Computed values

Compound; Symmetry; System; Theory; Remark; Result
Zr2CuAg3Si4; C222; -; optPBE-vdW; -; volume 16.8 Å³ per atom
CaY2Cu6; P6/mmm; (10-10) surface plane, t_film = 18.8 Å; HISS; doubtful: it includes the strain energy of another functional's geometry; surface energy 1.22 J/m²
CaLaAgSe3; P21/m; (001) surface, 17.9 Å film; LDA; doubtful: it includes the strain energy of another functional's geometry; surface energy 0.50 J/m²
ZrRhGa; P-62m; (10-10) surface, 12.5 Å film; r²SCAN+SOC; -; density of states within about 0.2 eV of the Fermi level 0.591 states/eV per atom
Y3Au2Zn; -; (110) film, about 13 Å thick; GGA-PBEsol; -; density of states within about 0.2 eV of the Fermi level 0.794 states/eV per atom
wurtzite ZnTe; -; magnesium incorporated on the zinc sublattice (Mg_Zn), on 1 of 18 sublattice sites; rVV10; doubtful: it includes the strain energy of another functional's geometry; substitution energy -0.79 eV
Pd5Sn; Cmme; (110) surface plane, t_film = 6.8 Å; BEEF-vdW; doubtful: it includes the strain energy of another functional's geometry; surface energy 1.16 J/m²
CaPbSn2S4; Imma; -; MACE-MPA-0 (machine-learned potential); -; elastic Debye temperature 254.5 K
MgCu2-type TbAl2; -; indium incorporated on the aluminum sublattice (In_Al), on 1 of 16 sublattice sites; GGA-PBEsol; -; "density of states within about 0.4 eV of the Fermi level 2.414 states/eV per atom; spin polarisation near the Fermi level -78.40 %; net spin moment of the cell 49.68 μB; largest spin moment on one atom 6.046 μB"
RhPt3; I4/mmm; (100) surface plane, t_film = 7.8 Å; HSE06; doubtful: it includes the strain energy of another functional's geometry; surface energy 2.10 J/m²
Sr2CuNi3Sb4; P-4m2; -; r²SCAN; -; "lattice constant a 4.520 Å; lattice constant c 10.27 Å"
MnSb2S4; P-1; Se substituting for S (site 4 of 4), 1 in 16; r²SCAN+rVV10; not the ground state; "lattice constant a 3.813 Å; lattice constant b 6.617 Å; lattice constant c 13.84 Å; mean distance from the doped site to its 3 nearest neighbours 2.673 Å; change in volume per atom 0.506 %"
LaRhGa; P63/mmc; (11-20) surface plane, t_film = 6.5 Å; r²SCAN; doubtful: the cell's symmetry or starting geometry may have kept it from a lower structure; surface energy 1.30 J/m²
V8GaC4; P-1; neutral Ga-on-V antisite (site 1 of 4), 26-atom cell; HSE06; -; density of states within about 0.4 eV of the Fermi level 0.427 states/eV per atom
ZrTeS4; -; bromine incorporated on the sulfur sublattice (Br_S) (next to 2 Te and 1 Zr) in a sheet, on 1 of 48 sublattice sites; LDA; -; "net spin moment of the cell 0.961 μB; largest spin moment on one atom 0.148 μB"
PdFeTe2; P-3m1; (10-10) surface, 10.3 Å film; r²SCAN; -; "mean distance to the nearest neighbour 2.727 Å; distance between the film's outermost nuclei 9.772 Å; shortest distance between two atoms 2.698 Å"